V_Mo–H_ad complex, free-standing 2H-MoTe2 monolayer; rev-vdW-DF2 (remark: the same atoms are lower as another defect; such values missed their lab check); (−1/−2) thermodynamic transition level above the valence band edge: 1.36 eV; (−1/−2) thermodynamic transition level below the conduction band edge: -0.25 eV; defect level ε(-1/-2) with respect to the vacuum level: -3.72 eV
GaAs, defect pair of an arsenic monovacancy and a carbon dopant on an arsenic site, in its lowest form at each charge; r2SCAN (remark: the pair may not be bound); (0/−2) thermodynamic transition level above the valence band edge: 0.88 eV; d(E_T − E_V)/dp, 0/-2 level: -43 meV/GPa; pressure coefficient of the depth of the (0/-2) charge transition level below the conduction band edge: 153 meV/GPa
bromellite (BeO), silicon dopant on a beryllium site; G0W0@r2SCAN + r2SCAN relaxation energies (remark: not converged with the cell's size; an unsure finite-size correction; a charge may not be stable; the host's gap may be too narrow; not checked against measurements); (−3/−4) thermodynamic transition level above the valence band edge: 9.40 eV
extra Al atom in porous organosilicate glass (SiCOH) with two methyl groups to three Si, mean over cells' lowest sites; r2SCAN+rVV10 on r2SCAN geometries (remark: not checked against measurements; the glass is a bond-switching model); (+2/+1) thermodynamic transition level above the valence band edge: 0.33 eV; (+1/0) thermodynamic transition level above the valence band edge: 4.49 eV
substitutional Ti on the Mo site with an adjacent H adatom in freestanding single-layer 2H-MoSe2; dielectric-dependent range-separated hybrid r2SCAN (remark: depends on the cell's size; the same atoms are lower as another defect; such values missed their lab check); (+1/0) thermodynamic transition level above the valence band edge: 0.15 eV; donor ionization energy (+1/0): 2.28 eV; defect level ε(+1/0) with respect to the vacuum level: -5.83 eV
HfZrO4 in P21, W on Hf's site, an ordered alloy; r2SCAN with HSE06 band edges (remark: spin-orbit coupling matters here, and is left out; less sure for a partly filled d or f shell; a charge may not be stable; the host's gap may be too narrow); (−3/−4) thermodynamic transition level above the valence band edge: 5.00 eV; (−3/−4) thermodynamic transition level below the conduction band edge: 0.70 eV
α-quartz SiO2 in P3221, No. 154, mercury dopant on a silicon site, net spin 1 μB at charge -1 and 0 μB at charge -2, in a metastable form at charge -1; r2SCAN (remark: this method missed its lab check); (−1/−2) thermodynamic transition level above the valence band edge: 3.09 eV; (−1/−2) thermodynamic transition level below the conduction band edge: 3.51 eV
zinc-blende CdS in F-43m, P on S's site; G0W0@r2SCAN + r2SCAN relaxation energies (remark: may be too deep; a charge may not be stable; not converged with the cell's size; not checked against measurements); (+2/+1) thermodynamic transition level above the valence band edge: 0.29 eV
B-Nb2O5 in C2/c, As on Nb's site; r2SCAN with HSE06 band edges (remark: the host's gap is unsure; the carriers probably lie mostly on the host's atoms); (0/−2) thermodynamic transition level above the valence band edge: 3.21 eV; (0/−2) thermodynamic transition level below the conduction band edge: 0.86 eV
AlN, defect pair of a nitrogen interstitial and hydrogen at an interstitial site, in its lowest form at each charge; r2SCAN (remark: not checked against measurements); (0/−2) thermodynamic transition level above the valence band edge: 3.75 eV; d(E_T − E_V)/dp, 0/-2 level: 3 meV/GPa; pressure coefficient of the depth of the (0/-2) charge transition level below the conduction band edge: 39 meV/GPa
ZnO, potassium at an interstitial site; HSE06 + a hydrogenic model with r2SCAN's band mass (remark: a lower state may be missing; the host's gap may be too narrow; this method missed its lab check); (+1/0) thermodynamic transition level above the valence band edge: 2.51 eV; donor ionization energy (+1/0): 0.03 eV
baddeleyite-type HfO2, molybdenum at an interstitial site, net spin 1 μB at charge +1 and 0 μB at charge 0; r2SCAN (remark: the spin is unsure; this method missed its lab check); (+1/0) thermodynamic transition level above the valence band edge: 3.59 eV; donor ionization energy (+1/0): 1.00 eV
diamond cubic Si in Fd-3m, vacancy of Si next to a vacancy of Si, net spin 0 μB at charge 0 and 1 μB at charge -1; HISS (remark: may be a broken-symmetry spin state; the spin is unsure; this method missed its lab check); acceptor ionization energy (0/−1): 1.01 eV; (0/−1) thermodynamic transition level below the conduction band edge: 0.41 eV
B3 AlP, chromium at an interstitial site; DD-RSH-CAM (remark: a lower state may be missing; less sure for a partly filled d or f shell; this method missed its lab check); (+2/+1) thermodynamic transition level above the valence band edge: 0.38 eV; (+2/+1) thermodynamic transition level below the conduction band edge: 2.11 eV
β-Si3N4, gold at an interstitial site; DD-RSH-CAM (remark: a lower state may be missing; spin-orbit coupling matters here, and is left out; less sure for a partly filled d or f shell; a charge may not be stable; this method missed its lab check); (+1/0) thermodynamic transition level above the valence band edge: 4.15 eV; donor ionization energy (+1/0): 2.74 eV; acceptor ionization energy (0/−1): 4.35 eV; (0/−1) thermodynamic transition level below the conduction band edge: 2.53 eV
free-standing 1T-PtSe2 monolayer with Ru at the Pt site; r2SCAN+rVV10 + SOC (remark: such values missed their lab check); (−1/−2) thermodynamic transition level above the valence band edge: 1.89 eV; (−1/−2) thermodynamic transition level below the conduction band edge: -0.50 eV; defect level ε(-1/-2) with respect to the vacuum level: -3.86 eV